Calculated properties

an Si_Hf–V_O pair at the 180° domain wall lying in the (100) plane of the polar o-phase (Pca2₁) of Hf₀.₅Zr₀.₅O₂ (tetragonal pattern reversed, polar layers in register, cations ordered in planes alternating along c, charge 0, defect at (0, 0, 0) and (0.25, -0.25, 0.25) of the non-polar parent cell, 3-fold O site, one defect per 51 Å² of wall, wall moving with O crossing the cation plane) was studied in r2SCAN on r2SCAN+rVV10 geometries (remark: not checked against measurements; the defect partly reverses its neighbours; the wall slides freely from some places; an upper bound), where its overall DW propagation barrier across the defect site (easier direction) equals 1.182 eV and its highest overall energy barrier for domain-wall motion past the defect in the harder direction equals 1.411 eV.

substitutional N on the O site at the (101)-oriented head-to-tail 90° domain wall of tetragonal PbTiO₃ (defect of charge -1 located at (0.5, 0, 0.5) in the paraelectric parent cell, one per 89 Å² of wall area) was studied in PBEsol on r2SCAN+rVV10 geometries (remark: not checked against measurements; the periodic cell distorts the wall's potential step; uncorrected for its images' field, which can attract the wall; a lower bound), where its overall DW propagation barrier across the defect site (easier direction) equals 0.095 eV and its highest overall energy barrier for domain-wall motion past the defect in the harder direction equals 0.130 eV.